Crystal	Symmetry	System	Theory	Remark	Result	expt.
MgZn$_2$S$_3$	P3m1	Te substitutional on S (Te$_{S}$) (site 5 of 6), 1 out of 24	HSE06@PBE	-	theoretical widest gap near the Fermi level 2.803 eV; theoretical gap between filled and empty levels 2.803 eV	-
tantala	Pmmn	Cl substitutional on O (Cl$_{O}$) (site 3 of 3), 10% Cl doping	HSE	doubtful: the moment doesn't fit the electron count, so bands are partly filled on this k-mesh	theoretical widest gap near the Fermi level 3.375 eV; theoretical gap between filled and empty levels 0.000 eV; net spin moment of the cell 0.737 μB; largest spin moment on one atom 0.297 μB	undoped Ta2O5 (phase not stated): band gap = 4.0 eV (approximate)